At the PET-OMat-S (machine-learned potential) level, Ir3LaB (Pm-3m) shows a shear modulus (Hill average) of 89.31 GPa, a Young's modulus (Hill average) of 233.4 GPa, an elastic constant C11 of 335.9 GPa, an elastic constant C12 of 133.4 GPa, an elastic constant C44 of 82.13 GPa and a Poisson's ratio (Hill average) of 0.306.

According to GGA-PBEsol, Sc2Ba2O5 (P4/mmm) (at p = 20 GPa) has a shear modulus (Hill average) of 66.36 GPa, a Young's modulus (Hill average) of 178.7 GPa, an elastic constant C11 of 304.1 GPa, an elastic constant C12 of 221.7 GPa and an elastic constant C13 of 135.1 GPa.

According to MACE-MPA-0 (machine-learned potential), Mg4CuO5 (I4/m) has a shear modulus (Hill average) of 80.06 GPa, a Young's modulus (Hill average) of 205.1 GPa, an elastic constant C11 of 241.7 GPa, an elastic constant C12 of 113.6 GPa, an elastic constant C13 of 111.3 GPa and an elastic constant C33 of 248.2 GPa.

According to PET-OMat-S (machine-learned potential), Y2Ag2Cd3 (C2/m) has a shear modulus (Hill average) of 23.72 GPa, a Young's modulus (Hill average) of 63.34 GPa, a Poisson's ratio (Hill average) of 0.335, a longitudinal speed of sound in a polycrystal of 3.575 km/s, a transverse speed of sound in a polycrystal of 1.781 km/s and an elastic Debye temperature of 208.7 K.

At the MACE-MPA-0 (machine-learned potential) level, SnAg2CaSSe3 (P1) shows a shear modulus (Hill average) of 8.98 GPa, a Young's modulus (Hill average) of 23.91 GPa, a Poisson's ratio (Hill average) of 0.331, a longitudinal speed of sound in a polycrystal of 2.668 km/s, a transverse speed of sound in a polycrystal of 1.342 km/s and an elastic Debye temperature of 149.8 K.

At the r2SCAN+rVV10 level, MgSrPF (P4/nmm) shows a shear modulus (Hill average) of 35.74 GPa, a Young's modulus (Hill average) of 89.20 GPa, an elastic constant C11 of 131.8 GPa, an elastic constant C12 of 18.96 GPa and an elastic constant C13 of 38.22 GPa.

At the GGA-PBEsol level, TiZnF6 (Fm-3m) shows a shear modulus (Hill average) of 35.17 GPa, a Young's modulus (Hill average) of 93.91 GPa, an elastic constant C11 of 202.1 GPa, an elastic constant C12 of 41.15 GPa and an elastic constant C44 of 18.67 GPa.

According to PET-OMAD-S+D3(BJ) (machine-learned potential), Ag2I4BrCl (Pm) has a shear modulus (Hill average) of 6.57 GPa, a Young's modulus (Hill average) of 17.63 GPa, a Poisson's ratio (Hill average) of 0.343, a longitudinal speed of sound in a polycrystal of 2.191 km/s, a transverse speed of sound in a polycrystal of 1.072 km/s and an elastic Debye temperature of 114.8 K.